Computed values

1. CsLuS2 (space group P63/mmc, #194): r²SCAN+rVV10 bulk modulus divided by modulus of rigidity 1.62, longitudinal wave speed cL 4.01 km/s, S-wave velocity VS 2.33 km/s, average elastic wave velocity vm 2.59 km/s, θD 256 K, minimum phonon thermal conductivity 0.53 W m-1 K-1